DFT results

Pd2NiPtGe4 in Pm, monoclinic, 2 + 2 superlattice
functional: PBE
remark: doubtful: it includes the strain energy of another functional's geometry
enthalpy of formation: -0.4 eV atom⁻¹

SnBiSbTe4, two-dimensional (2D) nanosheet
functional: HSE06@PBE
remark: doubtful
electron affinity χ: 4.1 eV

Sc2AlInN4 in I-4m2, 1 + 1 superlattice
functional: PBE
average electron effective mass: 0.47 mₑ

InAlO3, sheet, two layers, turned 180°, O over a deeper O
functional: PET-OMat-S+D3(BJ) (machine-learned potential)
bilayer E_bind per unit area: 0.338 J/m^2